DFT results

crystal, space group, theory, result, measured
K9Y4Sb7, R3m, r²SCAN, mean atomic volume 43.3 Å^3/atom, -
Be3CrN4, Pmn21, r²SCAN, net magnetic moment μ 0.00 Bohr magnetons per atom, -
ClIPd, "Pca21, #29", r2SCAN with spin-orbit coupling, valence-band-edge spin splitting calculated with r²SCAN 6 meV; Rashba parameter at the VBM (r2SCAN) 0.14 eV Å; r2SCAN share of the spin texture along one axis near the VBM 54 %; r2SCAN overall share of valence-band-edge spins along a single axis 54 %; r²SCAN spin-splitting energy ΔE at the CBM 23 meV, -
magnesium monosulfide, "P-6m2, #187", r2SCAN+rVV10, ΔH_f -1.64 eV atom⁻¹, "MgS (rock-salt, Fm-3m): formation enthalpy = -351 kJ/mol (298 K)"
barium hydride nitride, "R-3m, #166", derived from G0W0 with the Bethe-Salpeter equation (from r2SCAN), computed absolute offset of the optical energy gap from 3.1 eV 1.49 eV, -
LiV2O4, Imma, r2SCAN+U, density 4.07 g/cm^3; ΔE vs. competing phases 20 meV/atom, -
Li2LaPd2, I4/mmm, r2SCAN+rVV10, density 6.29 g/cm^3; ΔE vs. competing phases 3 meV/atom; E_coh 3.79 eV atom⁻¹; electronic DOS g(E_F) 0.34 per eV per atom, -
I2La2Os, "P-3m1, #164", PBE, net magnetic moment μ 0.00 Bohr magnetons per atom, -